compound & space group & theory & remark & E$_{ST}$ (hole) [eV] \\
\hline
C2H4O2SeS & Pc & r2SCAN+rVV10 & no self-trapped carrier was found & 0.00 \\